DFT results

Calculations on a 2D slab of MgTe [R-3m] (3 layers) with HSEsol yield an electron affinity χ of 3.11 eV.
With r²SCAN+D3(BJ), we obtain for a neutral missing S atom (site 1 of 6) in HfS6SnTa [P3m1] (36-atom cell) an electronic density of states near the Fermi level (within about 0.4 eV) of 0.334 states/eV per atom.
With PET-OMat-S+D3(BJ) (machine-learned potential), we obtain for Bi substituting for S (site 3 of 3) in HfS3 [P21/m] (1 in 24) a substitutional energy of 4.34 eV.
Calculations on AlMg3Zn8 [R3m] with DFT-r2SCAN yield an electronic density of states near the Fermi level (within about 0.4 eV) of 0.277 states/eV per atom.
With DFT-HSE06, we obtain for substitutional Al on the Cd site (site 2 of 2) in Cd2Hg4MgTe7 [P1] (1 in 4) a calculated maximum gap around the Fermi energy of 0.624 eV and a calculated E_gap (HOMO-LUMO) of 0.000 eV.
Calculations on HfTaN [P4/nmm] with MACE-MPA-0 (machine-learned potential) yield an average volume per atom of 13.9 A^3/atom.
Calculations on Cd5Hg2InS12Zn4 [P3m1] (middle pair) with DFT-r2SCAN (remark: doubtful: the reference from which the result counts may be unsound) yield a pair interaction energy E_int (negative values indicate attraction) of 0.083 eV.
Calculations on a neutral missing Mg atom in Cu9Mg2Y [C2/m] (36-atom cell) with GAM yield an electronic density of states near the Fermi level (within about 0.4 eV) of 0.414 states/eV per atom.
Calculations on the (001) surface of Ba8AuIn2 [C2/m] (22.7 Å film) with DFT-HSE06 (remark: doubtful: it includes the strain energy of another functional's geometry) yield a surface energy σ of 0.41 J/m².
Calculations on In3Sn [P4/mmm] with DFT-r2SCAN yield an electronic density of states near the Fermi level (within about 0.4 eV) of 0.467 states/eV per atom.
Calculations on a MoTaW2(1 1 0) slab [P4mm] (9.0 Å film) with DFT-r2SCAN yield an electronic density of states near the Fermi level (within about 0.2 eV) of 0.648 states/eV per atom.
Calculations on a BaN3W(0 0 1) slab [C2/m] (12.4 Å film) with optB88-vdW yield an electron affinity χ of 2.31 eV.
Calculations on a 2D slab of Br6Mg2Ni [C2/m] (2 layers) with r²SCAN+D3(BJ) yield an electron affinity χ of 4.95 eV.
Calculations on a neutral Ag vacancy (next to 12 Ag) in CrAg7 [Fm-3m] (32-atom cell) with DFT-r2SCAN yield a mean outward NN displacement Δr around the defect of -0.039 Å and a max. displacement of host atoms of 0.039 Å.
With vdW-DF2, we obtain for As substituting for S (site 5 of 5) in Sn4S5SeTe2 [Pm] (1 in 10) an electronic density of states near the Fermi level (within about 0.4 eV) of 0.246 states/eV per atom.
With DFT-HSE06, we obtain for N4NbTiZr2 [P4mm] (remark: doubtful: it includes the strain energy of another functional's geometry) a heat of formation of -1.60 eV atom⁻¹.
With MACE-MPA-0 (machine-learned potential), we obtain for the (100) surface of CrRu2 [C2/m] (18.5 Å film) a surface energy σ of 2.88 J/m².
Calculations on AuIn2Ti [P4/mmm] with PBEsol+DMFT yield a calculated energy gap of 0.00 eV.
With r²SCAN-L, we obtain for Sc substituting for Ti in L12 TiPt3 [Pm-3m] (1 in 8) (remark: doubtful) an electronic density of states near the Fermi level (within about 0.4 eV) of 0.532 states/eV per atom.
With DFT-PBEsol, we obtain for a neutral H interstitial in MgZr2Ti [P4/mmm] (36-atom cell) an electronic density of states near the Fermi level (within about 0.4 eV) of 0.885 states/eV per atom.
Calculations on Ir3MgNb2 [P4/mmm] with DFT-HSE06 yield an electronic density of states near the Fermi level (within about 0.2 eV) of 0.609 states/eV per atom.
With SCAN+rVV10, we obtain for Ag6CaSr2 [P6/mmm] an electronic density of states near the Fermi level (within about 0.2 eV) of 0.344 states/eV per atom.
With vdW-DF2, we obtain for substitutional C on the B site in B2Mo2Ta [P4/mbm] (1 in 12) an electronic density of states near the Fermi level (within about 0.4 eV) of 0.496 states/eV per atom.
Calculations on substitutional Re on the Ti site in corundum-type O3Ti2 (1 in 16) with r²SCAN+D3(BJ) yield a substitutional energy of 5.32 eV.
Calculations on substitutional Nb on the Si site in CdI2-type S2Si (11.1% Nb) with r²SCAN+D3(BJ) yield a total spin moment per cell of 1 μ_B and a highest spin moment of any atom of 0.513 μ_B.
With r²SCAN+SOC, we obtain for P2Pd8Sb [C2/m] (remark: doubtful: it includes the strain energy of another functional's geometry) a heat of formation of -0.49 eV atom⁻¹.
With TM, we obtain for a CaMnSb2(1 0 1) slab [P4/nmm] (4.0 Å film) (remark: not the ground state; doubtful) a spin polarization near E_F of -3.53 %.
With DFT-PBEsol, we obtain for substitutional La on the Er site in NaCl-type ErS (1 in 16) (remark: not the ground state) a unit-cell parameter a of 5.497 Å, a mean dopant–neighbour distance over the 6 closest atoms of 2.831 Å and a relative change in mean atomic volume of 1.789 %.
Calculations on a CuPtTaZn(1 1 0) slab [F-43m] (4.3 Å film) with DFT-HSE06 yield an electronic density of states near the Fermi level (within about 0.2 eV) of 0.531 states/eV per atom.
Calculations on a neutral missing Sr atom in AgLiO4Sr2 [P4/mmm] (32-atom cell, from the pure elements) with r²SCAN+D3(BJ)-ATM yield a formation energy E_f of 9.42 eV.
Calculations on a neutral In-on-Mg antisite in Mg3In [P63/mmc] (24-atom cell, In-rich) with DFT-PBEsol yield a formation energy E_f of -0.14 eV.
Calculations on Hg2SSeTe6Zn6 [Cm] with DFT-HSE06 yield a heat of formation of -0.54 eV atom⁻¹.